formula	symmetry	method	result
Al2 As2 In2 P1 Sb1	Pm, monoclinic	DFT (PBEsol)	arithmetic mean of the Voigt and Reuss shear moduli 30.92 GPa; Young's modulus E in the Hill approximation 79.46 GPa; frequency of the highest optical mode at Γ in the computed cell 382.9 cm-1; energy of mixing ΔE_mix (reference states: In2Al2PAs3 and In2Al2PSb3, both in space group Pmm2) 16.25 meV per atom; polycrystalline Poisson's ratio ν (Hill average) 0.285; theoretical Vickers hardness (Hv, empirical model) 4.669 GPa
Fe4 Mn1 Sc1	F-43m, cubic	r2SCAN meta-GGA	ΔHf -0.03 eV/atom